First-principles data

formula	space group	system	theory	remark	result
dissociation of adsorbed SiH2OC(CH3)(CHC(CH3)(O)) into acac* and SiH2* on Ru(0001)	-	acac: acetylacetonate	optB88-vdW//rev-vdW-DF2	the same calculation in rev-vdW-DF2 missed its lab check	activation barrier from the adsorbed reactant 0.59 eV
isolated neutral Sc–Rh atom pair	-	lowest-energy electronic solution found, head-on encounter, energy as E_CM	scalar-relativistic ωB97M-V	not checked against measurements	distance of closest approach (at 1 eV) 1.552 Å; distance of closest approach (at 3 eV) 1.503 Å; distance of closest approach (at 10 eV) 1.390 Å; distance of closest approach (at 30 eV) 1.229 Å; distance of closest approach (at 100 eV) 1.007 Å; distance of closest approach (at 300 eV) 0.800 Å
product complex (PC) for the abstraction TiI4(g) + H(g) → TiI3(g) + HI(g)	-	multiplicity: doublet	ωB97X-D3(BJ)	-	Ti-I distance (bond that the reaction breaks) 2.73 Å; Ti-I Mayer bond order (bond that the reaction breaks) 0.57; H-I distance (bond that the reaction forms) 1.62 Å; H-I Mayer bond order (bond that the reaction forms) 0.95
Hf0.5Zr0.5O2 (orthorhombic, (100) orientation) on SiO2 (amorphous)	-	Zr atom (bonded to 6 O at 2.04 to 2.25 Å; 2.3 Å from the defect's centre; 1.0 Å into the orthorhombic Hf0.5Zr0.5O2 from the interface) at an O vacancy (charge -1; spin moment 1 μB; 0.3 Å into the orthorhombic Hf0.5Zr0.5O2 from the interface) in a stack	PBEsol ΔSCF on HSE06 geometries	atoms' shifts narrowly missed their lab check; one small model of the interface; the alloy is an ordered stand-in; the mean of any spin-split line; includes a move of the unpaired electrons, which photoemission may not show	core-level Zr 3d binding-energy shift (relative to the mean line inside the orthorhombic Hf0.5Zr0.5O2 without the defect) -1.31 eV
CHCCHCCH* → CHCCH* + CHC* on Mo(321)	-	-	r²SCAN+rVV10//rev-vdW-DF2	the same calculation in rev-vdW-DF2 missed its lab check	activation barrier from the adsorbed reactant 0.88 eV
gaseous BH2(NH2)	-	name: aminoborane	ωB97M-V//ωB97X-D3(BJ)	not checked against measurements	adiabatic ionization energy 10.43 eV
fluorinated silicate glass (SiOF) containing 7 at.% F (Si36F8O68 cell)	-	one Xe atom, bottleneck in one amorphous cell, ringed by 10 Si and 10 O atoms, centred 1.17 Å from the closest atom of the unperturbed matrix, shortest contact d(Xe–F) = 2.80 Å, at the TS	r²SCAN+rVV10	the glass is a bond-switching model	harmonic wavenumber of the guest with the glass held still (highest mode) 130 cm-1; harmonic wavenumber of the guest with the glass held still (2nd highest mode) 110 cm-1
uncovered TiN(100) surface	-	reaction SiMe3Cl → SiMe3* + Cl* (dissociative adsorption), periodic surface cell, 1.16 nm²	r²SCAN+rVV10	-	zero-point correction to the reaction energy (from the separated reactants to the product) -0.03 eV
AlMe2Cl adsorbed on bare WC(0001), ending in W	-	coverage 1.14 per nm², intact	vdW-DF2	the same calculation in r2SCAN+rVV10 missed its lab check; at best metastable, as a reacted form is lower in r2SCAN+rVV10	adsorption energy (against half a free [AlMe2Cl]2 molecule) -0.67 eV
amorphous SiO2 with 4.1 OH per nm²	-	C atom (in C6H14NSi; bonded to 2 H and 2 C; one of 2 alike) of the adsorbed product of the step O-H* + SiMe3(NC4H8) → O-SiMe2(NC4H8)* + CH4, coverage 0.69 per nm²	r²SCAN on r²SCAN+rVV10 geometries	one small patch, and a learned potential made the glass; the surface is metastable, as it has a lower form; the product may have lower forms	Bader charge of C (ground state) 0.04 e; Bader charge of C (with the core hole, counting its charge) -1.06 e; adsorbate's gain of Bader electrons with the core hole (which overstates the charge transfer) 0.06; range of the initial-state C 1s shifts over the like atoms (highest less lowest) 0.10 eV
P42/nmc-phase ZrO2 whose cation sites are 6.25% In and whose O sites are 1.56% vacant, the vacancies compensating the dopant	-	ε_xx = ε_yy = -2% referred to the polar phase's (001) plane, this phase's own lowest-energy orientation, one SQS realization, Zr30In2O63	r²SCAN+rVV10	-	mean Born effective charge of In 3.64 e; mean Born effective charge of Zr 5.44 e; mean Born effective charge of O -2.71 e
β-Ga2O3	C2/m	Pt on Ga's site, on the Ga site with 6 O neighbours at a mean 2.00 Å, net spin 0 μB at charge +1 and 1 μB at charge 0	r2SCAN	such energies were too low in their lab check	vertical photoionization energy (electron release from charge 0) 1.74 eV